DFT results

According to MACE-MPA-0 (machine-learned potential), ScBN2 in P4/mmm has a shear modulus (Hill average) of 124.3 GPa, a Young's modulus (Hill average) of 314.6 GPa, an elastic constant C11 of 446.8 GPa, an elastic constant C12 of 100.6 GPa, an elastic constant C13 of 137.8 GPa and an elastic constant C33 of 372.1 GPa.
At the PET-OMat-S (machine-learned potential) level, Au3PdSb in P2/m shows a shear modulus (Hill average) of 11.08 GPa and a Young's modulus (Hill average) of 31.67 GPa.
At the PET-OMAD-S (machine-learned potential) level, Ba2YBiO6 in Fm-3m (lattice fixed to that of Ba2YNbO6) shows a shear modulus (Hill average) of 78.68 GPa, a Young's modulus (Hill average) of 201.3 GPa, an elastic constant C11 of 303.5 GPa, an elastic constant C12 of 76.61 GPa, an elastic constant C44 of 61.36 GPa and a Poisson's ratio (Hill average) of 0.280.
At the PET-OMat-S (machine-learned potential) level, RuFe3C4 in R3 shows a shear modulus (Hill average) of 116.0 GPa, a Young's modulus (Hill average) of 291.8 GPa, an elastic constant C11 of 388.6 GPa, an elastic constant C12 of 117.1 GPa, an elastic constant C13 of 77.98 GPa and an elastic constant C33 of 481.9 GPa.